Task: estimate the harmonic transition-state theory on optB88-vdW//rev-vdW-DF2 result for the reaction HCl* → Cl* + H* on Ni/Si-terminated NiSi(111) (remark: the same calculation in rev-vdW-DF2 missed its lab check on barriers).
Answer: log10 of the rate constant of the forward reaction in s⁻¹ at 200 °C 11.2, log10 of the rate constant of the forward reaction in s⁻¹ at 300 °C 11.3, log10 of the rate constant of the forward reaction in s⁻¹ at 400 °C 11.3, log10 of the reverse rate constant in s⁻¹ at 300 °C, per site at unit coverages -4.3 and log10 of the fraction of gas-phase collisions with the surface that lead to reaction at 300 °C -0.5

Task: estimate the PBEsol + SOC + Landauer transport result for the Σ27 (552)[1-10] symmetric tilt grain boundary in CsCl-type IrAl (remark: the same calculation in r2SCAN missed its lab check on pure metals' clean boundaries; a lower structure may exist; may not be converged).
Answer: area-specific resistance 11.5 fΩ m², mean probability of electron backscattering at the interface 77.9 % and Landauer–Büttiker conductance per unit area 0.06769 ×10¹⁵ S/m²

Q: What does HISS give for a Si-centred dangling bond with O₂Si back-bonds near the interface of SiO$_2$ grown on Si(110) (1.4 Å into the amorphous SiO2 from interface 1, total charge 0, reaction: Si• + NH3 → Si-NH2 + H) (remark: one path at one site in one model; the released atom ends up bonded, not free; an end point may not be fully relaxed; more than one step, with one saddle converged; not checked against measurements)?
A: The transition-state energy, E$_{TS}$, with the bare neutral dangling bond and NH$_3$ in the gas phase as the energy zero is 0.58 eV.

Task: estimate the PBE0-D3(BJ) result for the gas-phase reaction TaBr5 + SiH4 → TaHBr4 + SiH3Br.
Answer: absolute wavenumber of the transition state's imaginary normal mode 239 cm-1, transition-state Si-H bond length (bond being broken) 1.711 Å, transition-state Ta-Br bond length (bond being broken) 2.703 Å, Ta···H separation in the TS structure for the nascent bond 1.836 Å and Br···Si separation in the TS structure for the nascent bond 2.517 Å

Q: What does r2SCAN-D4//ωB97X-D3(BJ) give for dissociative electron attachment to gas-phase BiH$_2$ yielding BiH⁻ + H (remark: not checked against measurements)?
A: The minimum energy thermochemically required for the reaction at 0 K is 0.92 eV.

Q: What does r2SCAN+rVV10 give for Pca2₁ Hf$_{0.5}$Zr$_{0.5}$O$_2$ with 6.25% La on cation sites, compensated by vacancies on 1.56% of O sites (-3% biaxially strained (001) film, disorder represented by a single Hf$_{15}$Zr$_{15}$La$_2$O$_{63}$ SQS, concerted polarization flip along the tetragonal pathway) (remark: not checked against measurements; the tetragonal structure is distorted)?
A: The activation barrier for ferroelectric switching is 67.6 meV per formula unit, the energy difference between the reversed and initial states at fixed dopant positions is 53.9 meV per formula unit and the spontaneous polarisation along c, taken as half the switched charge is 54.4 μC/cm².

Task: estimate the HSE06 ΔSCF on r2SCAN+rVV10 geometries result for a surface Ga atom (bonded to 3 As, and to O of the adsorbate; 0.5 Å below the adsorbate-free surface's top heavy atom) beside intact adsorbed MeOH on pristine GaAs(110) (adsorbed at an areal density of 0.74/nm²) (remark: its lab check passed, but had no case like this).
Answer: Ga 2p3/2 relative binding energy (substrate line set to zero) 0.20 eV

Task: estimate the ωB97X-D3(BJ) result for the activated complex in the gas-phase protolytic reaction between TaF$_5$ and H$_2$O$_2$ that yields Ta(OOH)F$_4$ and HF (on the singlet potential energy surface).
Answer: length of the breaking Ta–F bond 2.21 Å, Ta–F Mayer BO (bond being broken) 0.41, length of the breaking H–O bond 1.36 Å, H–O Mayer BO (bond being broken) 0.31, d(Ta–O) of the forming bond 2.08 Å and Mayer bond order (MBO) of the Ta–O bond being formed 0.74

Q: What does optB88-vdW//rev-vdW-DF2 give for the dissociation of adsorbed C$_2$H$_4$ into adsorbed CH$_2$CH and H on Ir(211) (remark: the same calculation in rev-vdW-DF2 missed its lab check)?
A: The reaction barrier measured from the adsorbed reactant is 0.34 eV and the saddle-point energy with respect to the gaseous reactant is -1.60 eV.

Q: What does PBE0-D3(BJ)//ωB97X-D3(BJ) give for the Se + I dissociation channel of the isolated SeI molecule (remark: not checked against measurements)?
A: The bond dissociation energy (BDE) at 0 K is 2.13 eV.

Task: estimate the GGA-PBEsol result for a vacancy of Au in Au (Fm-3m) (in the lowest form on its migration path) (remark: this method missed its lab check).
Answer: relaxation volume ΔV$_{rel}$ -6.6 Å^3

Q: What does HSE06 (relaxed in HSE06) give for a peroxo species hosting self-trapped holes (charge state +2) in the amorphous phase of In$_2$O$_3$ (mean of sites at the valence band edge) (remark: a learned potential made the glass; not checked against measurements, and a related check on crystals missed)?
A: The defect correlation energy U_eff is -0.50 eV.